Computed values

Within PW6B95-D3(BJ)//ωB97X-D3(BJ), the reactant complex of the gas-phase protolysis Rh(hfac)(CO)2 + HN(CH3)2 → Rh(N(CH3)2)(CO)2 + Hhfac (singlet; Hhfac: hexafluoroacetylacetone (enol), hfac: hexafluoroacetylacetonate) (remark: not checked against measurements) is found to have an enthalpy at 298 K relative to the separated reactants of -37.0 kJ/mol.
Within r2SCAN-D4//ωB97X-D3(BJ), the reactant complex of the gas-phase abstraction Rh(EtCp)(chd) + H → Rh(cyclo[CH2CHCHCHCHCH])(EtCp) + H2 (doublet; chd: 1,3-cyclohexadiene) (remark: not checked against measurements) is found to have an enthalpy at 298 K relative to the separated reactants of -121.1 kJ/mol.
Within ωB97M-V//ωB97X-D3(BJ), the RuCl4···HCOOH precursor complex on the gas-phase protolysis pathway to Ru(HCOO)Cl3 + HCl (singlet spin state) (remark: not checked against measurements; a ground state's spin is unsure) is found to have an enthalpy at 298 K relative to the separated reactants of -55.7 kJ/mol.
Within r2SCAN-D4//ωB97X-D3(BJ), the product complex of the gas-phase ligand exchange Co(Me-amd)2 + Al(CH3)3 → Co(Me-amd)(CH3) + Al(Me-amd)(CH3)2 (quartet; Me-amd: N,N'-dimethylacetamidinate) (remark: not checked against measurements) is found to have an enthalpy at 298 K relative to the separated reactants of -171.4 kJ/mol.